compound  symmetry  case  method  result
CeGeI6  No. 12  -  HSE06  calculated electronic band gap of a single layer 1.35 eV
Y4Ga2O9  No. 14  yttrium-on-gallium antisite (Y_Ga), 4e (0.09, 0.67, 0.39)  HSE06  (0/2-) defect level above the top of the valence band 4.57 eV; (0/2-) defect level below the bottom of the conduction band 0.77 eV
CoCrTe4  No. 10  -  r2SCAN+rVV10  M_tot (monolayer) 2.84 μB per formula unit; layer height h from lowest to highest nucleus 3.29 Å; d_interlayer (bulk) 5.79 Å; shortest interlayer contact 3.61 Å
Lu3CuO6  No. 2  (1-10)-oriented surface, terminated by O over O and O  r2SCAN  E_surf 1.02 J/m^2